Computed values

| Compound | Space group | Theory | Result |
|---|---|---|---|
| K2Co3(P2O7)2·2H2O | P21/c | r2SCAN+U | electrons per atom (filled shells, P 3p) 1.1; band centre from the valence band top (filled shells, P 3p) -5.93 eV; electrons per atom (filled shells, O 2p) 5.1; band centre from the valence band top (filled shells, O 2p) -3.77 eV |
| La4MnOS6 | P63mc | r2SCAN shifted to the HSE06 gap | refractive index at long wavelengths 2.46; electronic permittivity 6.07; refractive index at 589 nm 2.59; birefringence at long wavelengths 0.027; birefringence at 589 nm 0.037; Abbe number 16 |